Computed values

Q: What does r²SCAN+rVV10 give for planar-constrained hexagonal h-GaN with 16.7% of the cations replaced by Li and 16.7% by Nb (σ = 0, single SQS configuration, Ga<sub>32</sub>Li<sub>8</sub>Nb<sub>8</sub>N<sub>48</sub>)?
A: The ECN of Ga is 3.7, the average bond distance of Ga to its bonded neighbors is 1.957 Å, the ECN of Li is 4.1, the average bond distance of Li to its bonded neighbors is 2.082 Å, the ECN of Nb is 4.1 and the average bond distance of Nb to its bonded neighbors is 1.978 Å.

Task: estimate the r²SCAN+rVV10 result for GaN in the flat-layer P6_3/mmc-type hexagonal structure (planarity imposed), 16.7% of cation sites occupied by In (wz (0001) in-plane lattice, ε<sub>∥</sub> = -3%, 1 SQS, Ga<sub>40</sub>In<sub>8</sub>N<sub>48</sub>).
Answer: ECN of Ga 3.2, average bond distance of Ga to its bonded neighbors 1.856 Å, ECN of In 3.5, average bond distance of In to its bonded neighbors 2.081 Å, ECN of N 3.1 and average bond distance of N to its bonded neighbors 1.875 Å

Task: estimate the r²SCAN+rVV10 result for planar-constrained hexagonal h-GaN with 8.33% of the cations replaced by Sr and 8.33% by Si (σ = 0, single SQS configuration, Ga<sub>40</sub>Sr<sub>4</sub>Si<sub>4</sub>N<sub>48</sub>).
Answer: ECN of Ga 3.7, average bond distance of Ga to its bonded neighbors 1.964 Å, ECN of Sr 4.6, average bond distance of Sr to its bonded neighbors 2.356 Å, ECN of Si 4.5 and average bond distance of Si to its bonded neighbors 1.859 Å

Q: What does r²SCAN+rVV10 give for Sr-Ti codoped zincblende GaN with 16.7% and 16.7% of the cations replaced, respectively (σ = 0, single SQS configuration, Ga<sub>32</sub>Sr<sub>8</sub>Ti<sub>8</sub>N<sub>48</sub>)?
A: The ECN of Ga is 3.9, the average bond distance of Ga to its bonded neighbors is 1.961 Å, the ECN of Ti is 4.0, the average bond distance of Ti to its bonded neighbors is 1.941 Å, the ECN of Sr is 4.0 and the average bond distance of Sr to its bonded neighbors is 2.421 Å.